DFT results

* fluorinated m-HfO2(001) with 7.6 bridging F/nm², surface O atom (bonded to 2 Hf, and to Hf of the adsorbate; 0.1 Å below the adsorbate-free surface's top heavy atom) beside intact adsorbed HfCp(NMe2)3, surface coverage 0.95 nm⁻²: HSE06 ΔSCF on r2SCAN+rVV10 geometries (remark: its lab check passed, but had no case like this; one of several forms of this termination; the surface is metastable, as it has a lower form) core-level O 1s binding energy (from the vacuum level of the adsorbate-free surface, calibrated to one measured line) 536.07 eV, core-level O 1s binding-energy shift (relative to the substrate's own line) -0.41 eV
* SiO2(101) (α-cristobalite, single SiOH: 4.9 nm⁻²), surface O atom (bonded to Si, and to Ta of the adsorbate; level with the adsorbate-free surface's top heavy atom) beside the adsorbed product of the step O-Ta(NMe2)4* + H → O-Ta(NMe2)3* + HNMe2 (earlier: Ta(NMe2)5 binds at O-H and loses NMe2 as HNMe2), surface coverage 0.61 nm⁻²: HSE06 ΔSCF on r2SCAN+rVV10 geometries (remark: its lab check passed, but had no case like this; the product may have lower forms) core-level O 1s binding energy (from the vacuum level of the adsorbate-free surface, calibrated to one measured line) 536.67 eV, core-level O 1s binding-energy shift (relative to the substrate's own line) -1.28 eV